First-principles data

DFT-r2SCAN run on Hf4PdC3 (R-3m) finished: average QTAIM atomic volume of Hf = 12.0 Å³, average QTAIM atomic volume of Pd = 23.6 Å³, average QTAIM atomic volume of C = 13.8 Å³
r²SCAN+U run on V2O3F (Cmcm) finished: average QTAIM atomic volume of V = 7.5 Å³, average QTAIM atomic volume of O = 12.6 Å³, average QTAIM atomic volume of F = 12.1 Å³
r²SCAN+rVV10 run on La6SiBi2Te3 (C2/m) finished: mean Bader charge on lanthanum atoms = 1.55 e, mean Bader charge on silicon atoms = -1.98 e, mean Bader charge on bismuth atoms = -1.59 e, mean Bader charge on tellurium atoms = -1.37 e
DFT-r2SCAN run on LiCm2RuO6 (P21/c) finished: local magnetic moment on Cm = 6.31 μ_B, Ru magnetic moment = -1.50 μ_B
r²SCAN+rVV10 run on Sb3TeI7 (P3m1) finished: energy above the convex hull = 6 meV per atom, cohesive energy = 2.25 eV/atom, calculated density = 5.27 g/cm³, formation energy with SOC = -0.318 eV/atom
DFT-r2SCAN run on tungsten finished: unscreened free-carrier plasma energy ħω_p = 7.52 eV, energy of the lowest plasmon mode = 16.21 eV, αs (opaque sample) = 39 %, visible light transmission (VLT) through a 10 nm film = 17 %, absorptive part ε2 of the interband dielectric function averaged from 800 to 2500 nm = 20 [experimental value: plasma energy 6.4 eV]
DFT-r2SCAN run on Bi2ZnSnO6 (P2_1/c) finished: closest Sn–O contact distance = 2.07 Å, closest Zn–O contact distance = 2.10 Å, closest Bi–O contact distance = 2.23 Å
DFT-r2SCAN run on Nb2Ga3Al3 (P-4m2) finished: closest Ga–Al contact distance = 2.69 Å, NN Ga–Ga separation = 2.69 Å, closest Nb–Al contact distance = 2.69 Å
DFT-r2SCAN run on Sc3FeC3 (Cmcm) finished: density of states at the Fermi level = 0.38 per eV per atom
DFT-HSE06 run on C2H10F10N2Np2 (C2/c) finished: calculated Eg = 3.82 eV
DFT-r2SCAN run on ZrNiGe (Pnma) finished: ε2^inter(3 eV) = 14, ε2^inter(5 eV) = 10
DFT-r2SCAN run on Li2EuGeSe4 (I-42m) finished: energy above the convex hull = 0.0 meV per atom, cohesive energy = 3.70 eV/atom, calculated density = 4.85 g/cm³